DFT results

Formula, Functional, Remark, Result
F_O defect in amorphous InGaZnO4 with a low mass density of 5.24 g cm⁻³, HSE06 (relaxed in HSE06), a learned potential made the glass; not checked against measurements; a lower hop is often missed; one hop doesn't show how mobile it is, "standard deviation across sites of the lowest single-hop activation energy of F, charge +1 0.70 eV"
oxygen vacancy in amorphous In–Ga–Zn–O (In:Ga:Zn = 1:3:6), HISS, a learned potential made the glass; not checked against measurements, "SD over sites of the lowest one-hop vacancy diffusion barrier, charge state +2 0.32 eV"
"O_i defect in amorphous In-Ga oxide, cation ratio In:Ga = 2:1", r²SCAN, a learned potential made the glass; not checked against measurements; it may sooner change its charge at some sites; a lower hop is often missed, "standard deviation over sites of the lowest single-hop barrier (charge -2, the spare oxide ion moves on) 0.24 eV"
"O vacancy filled by one H in amorphous In-Si-Zn oxide, In:Si:Zn atomic ratio 3:1:2", r²SCAN, a learned potential made the glass; not checked against measurements, "standard deviation over sites of the lowest single-hop barrier, charge +1, from H on metal to a hydroxyl 0.31 eV; σ of the lowest single-hop E_m over sites (H transfer from metal to metal, charge +1) 0.52 eV"